## magnesium telluride (MgTe) [P6$_{4}$22], (10$\bar{1}$0) surface plane, film 10.3 angstroms in thickness
HSE06@PBE results
calculated band-gap energy: 2.67 eV
experiment: bulk MgTe (zincblende, F-43m): band gap = 3.4 eV (direct, low temperature)

## Cu2Al3 [P-3m1], Sn substituting for Al (11-fold site), 11.1% Sn
RPBE results
DOS within ~0.4 eV of E$_{F}$: 0.330 states/eV per atom

## ordered Zr$_{0.5}$Ti$_{0.5}$N [P4/mmm], (110) surface plane, film 11.0 angstroms in thickness
WC results
DOS within ~0.2 eV of E$_{F}$: 0.415 states/eV per atom

## L12 FeNi$_{3}$
rev-vdW-DF2 results
remark: doubtful: it includes the strain energy of another functional's geometry
alloy formation energy referenced to the Fm$\bar{3}$m phases of iron and nickel: -97.17 meV/atom

## IrCuAl$_{4}$ [I422], silver-for-copper substitution (Ag$_{\mathrm{Cu}}$), 1 of 4 replaced
DFT-PBEsol results
DOS within ~0.4 eV of E$_{F}$: 0.428 states/eV per atom

## spinel germanium nitride, carbon-for-nitrogen substitution (C$_{\mathrm{N}}$), 12.5% C-doped
SCAN results
net μ$_{spin}$ per cell: 1 Bohr magnetons
maximum local spin moment: 0.207 Bohr magnetons

## BaCa3Zn2N4 [Amm2], C substituting for N (site 2 of 4), 1 in 12
DFT-PBE results
remark: doubtful: the moment doesn't fit the electron count, so bands are partly filled on this k-mesh
net μ$_{spin}$ per cell: 0.831 Bohr magnetons
maximum local spin moment: 0.160 Bohr magnetons

## ordered In$_{0.75}$Al$_{0.25}$N [Pm]
DFT-PBE results
mean interatomic distance between indium and its 4 nearest neighbouring atoms: 2.172 Å